DFT results

Q: What does DFT-r2SCAN give for BeAlBS4 in I-4?
A: The static dielectric constant κ is 7.3.

Q: What does r2SCAN+U, with HSE06's ε∞ give for KNa2CaFe2(PO4)3 in C2/c?
A: The static dielectric constant κ is 10.0.

Task: estimate the r2SCANh result for CsZr2Ti3NbO13 in P-1.
Answer: static dielectric constant κ 14.6

Experimentally, SiO2 (amorphous, vitreous silica) has a static permittivity of 3.8 (293 K).
Task: estimate the DFT-r2SCAN result for SiO2 in P-421m.
Answer: static dielectric constant κ 3.0